First-principles data

Crystal  Space group  Case  Method  Remark  Conduction band minimum below the vacuum level [eV]
ordered Mg0.5Zn0.5Se(10-10)  P63mc  7.2 Å thin film  HSE06  -  3.71
AlGa2P2Sb  -  film, in (11-20) orientation,, roughly 8 angstroms thick, using the ordered phase's crystallographic axes  GGA-PBEsol  -  4.20
GeO2  -  film, in (001) orientation,, thickness: approx. 9 Å  HSE06  -  5.74
ZnGeO3 ilmenite(11-20)  -  5.0 Å thin film  r2SCAN+D3(BJ)  -  4.66
Ga2AlInP4(010)  Cm  7.9 Å thin film  HSE06@PBE  -  3.53
Cd2BeMg2Te5(11-20)  R3m  6.8 Å thin film  r2SCAN+rVV10  -  3.56
ordered MoS1.5Se0.5  C2/m  2D sheet, number of layers: 3  LDA  doubtful  4.31
niningerite (MgS)  -  (001) slab, 13.1 Å thin film  PW91  -  2.83
SnGeSe2  Pmc21  sheet, 3 layers  GGA-PBE  doubtful  4.31
InSc2N3(10-10)  P-3m1  8.5 Å thin film  GGA-PBEsol  -  3.49
ZnBe3STeSe2(010)  Cm  7.6 Å thin film  LDA  -  4.28
MgZn2Te3  Imm2  (100) surface, 6.5 Å film  HSE06@PBE  -  3.39
Na2Te  Fm-3m  (110) surface, 10.2 Å film  HSE06@PBE  -  2.34
Sn3S2Se4  Cm  2D sheet, thickness 1 layer  optB88-vdW  doubtful  5.32
lonsdaleite (C)  P63/mmc  (10-11) surface, 4.8 Å film, hydrogen-capped  r²SCAN  -  0.47
GaAl3AsSb3  R3m  (11-20) surface, 8.6 Å film  r2SCAN+rVV10  -  4.09